Calculated properties

rock-salt sodium bromide (#225) by r2SCAN+D3(BJ) => CBM effective mass 0.33 m_e
Li$_{3}$As (lithium arsenide) (#194) by GGA-PBE => CBM effective mass 0.29 m_e
AlBN$_{2}$ (#160) by GGA-PBEsol => CBM effective mass 0.42 m_e
BaPb$_{3}$Se$_{4}$ (#221) by WC => CBM effective mass 0.12 m_e
2H-SnS2 (P-3m1) by DFT-LDA => CBM effective mass 0.35 m_e
T2-MgAl2C2 (P-3m1), -1% uniaxial strain along [11-20] by GGA-PBE (remark: doubtful) => CBM effective mass 0.36 m_e
Sc$_{2}$GaN$_{3}$ (#139), [001] axis strained uniaxially by -3% by mBJ => CBM effective mass 0.41 m_e
cubic barium fluoride (#225) by GLLB-SC => CBM effective mass 0.52 m_e
HfSnO$_{4}$ (#109) by GGA-PBE => CBM effective mass 0.32 m_e
rock-salt LiCl (Fm-3m) by GGA-PBEsol => CBM effective mass 0.46 m_e
α-lithium aluminate, +0.8% biaxial strain parallel to (11-20) by GGA-PBEsol => CBM effective mass 0.51 m_e
ZnGeN$_{2}$ (zinc germanium nitride) (#166), -2.4% biaxial strain parallel to (0001) by mBJ => CBM effective mass 0.37 m_e
Na$_{3}$AgBr$_{4}$ (#221) by GGA-PBEsol => CBM effective mass 0.25 m_e
β-lithium antimonide, biaxially strained by +1.6% in the (001) plane, cell otherwise fixed by r²SCAN => CBM effective mass 0.36 m_e
MgGeO$_{2}$ (#166), fixed MgGeN$_{2}$ cell by GGA-PBEsol => CBM effective mass 0.48 m_e
wurtzite boron phosphide, pressure: 2 GPa by PBE+D3 => CBM effective mass 0.35 m_e [lab value: BP (zincblende, F-43m) at ambient pressure: electron mass = 0.67 m_e (300 K)]